First-principles data

amorphous oxide of In and Zn in the atomic ratio 2:1, O atom (bonded to 4 In; 2.74 Å from the defect) at an O vacancy (charge 0; the missing O was bonded to 3 In and 1 Zn; nearest metals In at 1.6 Å, In at 2.1 Å, In at 2.4 Å, Zn at 2.7 Å and In at 3.7 Å) | r2SCAN (remark: not checked against measurements; a learned potential made the glass; it may ionize in a larger cell; with the core hole its sign may differ) | initial-state O 1s core-level binding energy shift relative to the O average in the defect-free film: 0.09 eV | initial-state O 1s core-level shift (CLS) from the same atom's binding energy in the pristine structure: 0.15 eV